According to r²SCAN+rVV10, FeS$_{5}$Ta$_{2}$ (Cmcm, No. 63) has an electrons per atom (filled shells, Fe 3d) of 6.7, a band centre from the Fermi level (filled shells, Fe 3d) of -2.40 eV, an electrons per atom (filled shells, Ta 5d) of 3.8, an electrons per atom (filled shells, S 3p) of 4.5 and a band centre from the Fermi level (filled shells, S 3p) of -3.76 eV.

According to r2SCAN, AlNb$_{4}$Ta$_{5}$ (C2/m, No. 12) has an electrons per atom (filled shells, Ta 5d) of 4.0, a band centre from the Fermi level (filled shells, Ta 5d) of -1.78 eV, an electrons per atom (filled shells, Nb 4d) of 4.3, a band centre from the Fermi level (filled shells, Nb 4d) of -1.72 eV, an electrons per atom (filled shells, Al 3p) of 2.4 and a band centre from the Fermi level (filled shells, Al 3p) of -2.72 eV.

According to r²SCAN+U, CeFr$_{3}$O$_{8}$P$_{2}$ (P$\bar{3}$m1, No. 164) has an electrons per atom (filled shells, Ce 5d) of 1.2, a band centre from the valence band top (filled shells, Ce 5d) of -5.78 eV, an electrons per atom (filled shells, Ce 4f) of 1.2, a band centre from the valence band top (filled shells, Ce 4f) of -0.27 eV, an electrons per atom (filled shells, P 3p) of 1.1 and a band centre from the valence band top (filled shells, P 3p) of -6.80 eV.

According to r2SCAN, LaNiRuSi$_{2}$ (I$\bar{4}$m2, No. 119) has an electrons per atom (filled shells, Ru 4d) of 7.5, a band centre from the Fermi level (filled shells, Ru 4d) of -2.89 eV, an electrons per atom (filled shells, Si 3p) of 2.8 and a band centre from the Fermi level (filled shells, Si 3p) of -3.51 eV.